Computed values

(021) β-TiCu₃ surface; r²SCAN; electron work function 4.42 eV
Fe8Co (I4/mmm), (301) surface; r²SCAN; electron work function 4.91 eV
(1-21) Na₁₃Pb₂ surface (P-1, triclinic); r²SCAN; electron work function 2.64 eV
LiAu7Al2 (I4/mmm), (100) surface; r²SCAN; electron work function 4.53 eV
La5Ge6 (Cmmm), (101) surface; r²SCAN; electron work function 3.18 eV
(10-11) Hf₂Co₁₇ surface (R-3m, rhombohedral); r²SCAN; electron work function 4.36 eV
(210) TmNiGa surface (Pnma, orthorhombic), non-spin-polarized; r²SCAN; electron work function 3.61 eV
(010) CaAs₃ surface (P-1, triclinic); r²SCAN+rVV10; electron work function 3.45 eV
Ca3Bi2O (Cmcm), (021) surface; r²SCAN+rVV10; electron work function 3.94 eV
(001) C54 titanium disilicide surface (Fddd, orthorhombic); r²SCAN; electron work function 3.60 eV [lab value: TiSi2 (Fddd): work function = 3.95 eV]
RhAg8 (I4/mmm), (301) surface; r²SCAN; electron work function 4.52 eV
(210) MnFeCo₂ surface (Fm-3m, cubic); r²SCAN; electron work function 4.12 eV